formula & symmetry & functional & result \\
\hline
Ba$_3$Ga$_2$Sb$_4$ & C2/c, No. 15 & r²SCAN+rVV10 & EFG tensor eigenvalue V$_{zz}$ for Ga 1.17 ×10²¹ V/m²; EFG asymmetry parameter η at the Ga site 0.77; unsigned quadrupole coupling constant (QCC) of Ga 4.83 MHz; highest nuclear quadrupole resonance frequency of gallium 2.64 MHz \\
Pd$_6$Zn$_5$Sb & Cmmm, No. 65 & r²SCAN & ε′(633 nm) -6.9; absorptive part ε$_2$ of the complex permittivity for 633 nm light 8.7 \\
V2Rh3 & Immm & r²SCAN & reflectivity at 450 nm 70 %; reflectivity at 550 nm 70 %; reflectivity at 633 nm 66 %; reflectivity at 650 nm 65 % \\
TlPdNpTe$_3$ & P2$_1$/m, No. 11 & r²SCAN+rVV10 & enthalpy of formation -0.7 eV/atom \\
Li$_3$Ni$_5$OF$_{11}$ & P1, No. 1 & r²SCAN+U & average QTAIM atomic volume of Li 3.0 Å3; average QTAIM atomic volume of Ni 8.9 Å3; average QTAIM atomic volume of O 13.0 Å3; average QTAIM atomic volume of F 12.8 Å3 \\
PdCuAu & Cmcm, No. 63 & r²SCAN & ρλ product along the least favorable axis 12.7 ×10⁻¹⁶ Ω m² \\
Ca$_7$Ni$_4$Sn$_{13}$ & P4/m, No. 83 & r²SCAN & C11 111 GPa; C12 45.1 GPa; C13 32.1 GPa; C33 113 GPa; C44 28.8 GPa; C66 33.3 GPa \\
CoNi$_2$Zn & Cmmm, No. 65 & r²SCAN & shortest Co–Ni distance 2.49 Å; shortest Ni–Zn distance 2.49 Å \\
Ca$_2$Gd$_2$NiMnO$_8$ & Cm, No. 8 & r²SCAN+U & enthalpy of formation -2.9 eV/atom \\
Ba3S4Br2 & C2/c & r²SCAN+rVV10 & theoretical minimum direct band gap 2.64 eV \\
NaBrF6 & C2/m & r²SCAN+rVV10 & electron effective mass 4.30 m_e \\
In3O2F5 & Pnma & r²SCAN & indium 5s occupation number per atom 0.5; normalized first moment of the occupied In 5s projected density of states about the VBM -5.29 eV; indium 5p occupation number per atom 0.6; normalized first moment of the occupied In 5p projected density of states about the VBM -3.81 eV; oxygen 2p occupation number per atom 4.9; normalized first moment of the occupied O 2p projected density of states about the VBM -1.73 eV \\